First-principles data

Q: What does SevenNet-l3i5 (machine-learned potential) give for BeAgVO$_4$ in I$\bar{4}$, no. 82?
A: The G$_H$ is 25.24 GPa, the E$_{VRH}$ is 66.72 GPa, the C11 is 103.2 GPa, the C12 is 47.59 GPa, the C13 is 45.32 GPa and the C33 is 82.52 GPa.